According to PET-OMat-S (machine-learned potential), the (11-20) facet of C1 N4 Y5 [R-3m] (6.9 Å film) has a surface energy of 1.78 J/m².
At the DFT-r2SCAN level, a substitutional Na impurity at the Si site (Na$_{\mathrm{Si}}$) in AlB2-type yttrium disilicide (2.78% Na) shows a lattice constant a of 4.112 Å, a lattice constant c of 3.963 Å, a mean distance from the doped site to its 3 nearest neighbours of 2.586 Å and a change in volume per atom of 1.064 %.
At the vdW-DF level, the (100) surface of Ge4Si [C2/m] (17.2 Å film, hydrogen-capped) shows an ionization energy of 4.58 eV.
At the DFT-HSE06 level, the (101) facet of Ca2 Cu4 Mg1 [I4/mcm] (12.0 Å film) (remark: doubtful: it includes the strain energy of another functional's geometry) shows a surface energy of 0.78 J/m².